Computed values

beta-barium hexafluorozirconate
functional: hybrid DFT (HSE06)
calculated energy band gap: 8.7 eV

Ba-Sr-Ca compound BaSr9Ca4 (No. 194)
functional: DFT (r2SCAN)
calculated energy band gap: 0.0 eV

La8As3PTe4 (R-3m)
functional: r2SCAN+rVV10
calculated energy band gap: 0.0 eV

AlTc3O12 (R3c)
functional: DFT (r2SCAN)
calculated energy band gap: 3.6 eV

C6H11Cl2N3O10 (No. 2)
functional: hybrid DFT (HSE06)
calculated energy band gap: 4.7 eV

Cl5 Ge1 K2 Li1 (No. 36)
functional: hybrid DFT (HSE06)
calculated energy band gap: 3.9 eV

BiTiTaO6 (bismuth titanium tantalum oxide) (No. 163)
functional: hybrid DFT (HSE06)
calculated energy band gap: 3.0 eV

Hf-Ta-Fe compound Hf2Ta5Fe6 (No. 166)
functional: DFT (r2SCAN)
calculated energy band gap: 0.0 eV

NdRuAsO (P4/nmm)
functional: hybrid DFT (HSE06)
remark: 4f levels left out
calculated energy band gap: 0.0 eV

Zn-Ga-Al compound Zn11Ga17Al (No. 8)
functional: DFT (r2SCAN)
calculated energy band gap: 0.0 eV

Cu2MnO4 (copper manganese oxide) (No. 70)
functional: hybrid DFT (HSE06)
calculated energy band gap: 0.0 eV

In2 S3 Si1 (No. 2)
functional: r2SCAN+rVV10
calculated energy band gap: 0.8 eV

silver dichloride (No. 12)
functional: hybrid DFT (HSE06)
calculated energy band gap: 1.4 eV

Ca1 Eu1 Fe1 O6 Sb1 (No. 6)
functional: hybrid DFT (HSE06)
calculated energy band gap: 0.0 eV

CaRuN3 (calcium ruthenium nitride) (No. 10)
functional: DFT (r2SCAN)
calculated energy band gap: 0.0 eV

BaSrCo2O6 (barium strontium cobalt oxide) (No. 187)
functional: hybrid DFT (HSE06)
calculated energy band gap: 2.7 eV

CuTi2Te4 (copper titanium telluride) (No. 227)
functional: hybrid DFT (HSE06)
calculated energy band gap: 0.0 eV

Hf-Ir-Cu compound Hf4IrCu (No. 123)
functional: DFT (r2SCAN)
calculated energy band gap: 0.0 eV

Nb7Te6 (P-1)
functional: hybrid DFT (HSE06)
calculated energy band gap: 0.0 eV

MgV4O8 (magnesium vanadium oxide) (No. 8)
functional: hybrid DFT (HSE06)
calculated energy band gap: 1.2 eV

CsRb2YBr6 (cesium rubidium yttrium bromide) (No. 14)
functional: r2SCAN+rVV10
calculated energy band gap: 4.9 eV

P1 Se1 (No. 12)
functional: hybrid DFT (HSE06)
calculated energy band gap: 1.8 eV

As1 Be1 Ge1 P1 (No. 24)
functional: GW (G0W0 from r2SCAN)
calculated energy band gap: 1.6 eV

Sc3Fe2Ge4 (scandium iron germanide) (No. 2)
functional: DFT (r2SCAN)
calculated energy band gap: 0.0 eV

Ga1 In1 S3 Te1 Zn1 (No. 1)
functional: hybrid DFT (HSE06)
calculated energy band gap: 2.4 eV

CH6BeBr3P (Pc)
functional: hybrid DFT (HSE06)
calculated energy band gap: 5.9 eV

CaTi11O20 (P-1)
functional: r2SCAN+U
calculated energy band gap: 0.6 eV

Ra2GdNbO6 (radium gadolinium niobium oxide) (No. 225)
functional: hybrid DFT (HSE06)
calculated energy band gap: 4.4 eV

C10H7BF2 (No. 14)
functional: hybrid DFT (HSE06)
calculated energy band gap: 3.3 eV

LaCoNiSi2 (lanthanum cobalt nickel silicide) (No. 119)
functional: hybrid DFT (HSE06)
calculated energy band gap: 0.0 eV

Y6Se5 (yttrium selenide) (No. 12)
functional: hybrid DFT (HSE06)
calculated energy band gap: 0.0 eV

As1 Ge1 Pt1 (No. 14)
functional: hybrid DFT (HSE06)
calculated energy band gap: 0.2 eV